{"formula": "a-HfO2 with a surface OH coverage of 6.7 per nm²", "case": "reaction [C6H6N]* + GaMe3 → Me* + [C6H6N]GaMe2 (GaMe3 = trimethylgallium) at a full inhibitor layer of aniline (bound by aniline + OH* → C6H6N* + H2O; 4.2 per nm²), less one molecule per cell,, cell footprint 1.19 nm², gas pressure set to 10 Pa", "xc": "transition-state theory on optB88-vdW//r²SCAN+rVV10", "remark": "not checked against measurements; from a constrained structure, not a true saddle; one patch of a glass that a learned potential made; the products lie above the transition state; with estimated vibrations", "log10 of the surface reaction rate constant relative to the adsorbed state, k in s⁻¹, T = 250 °C": -2.4}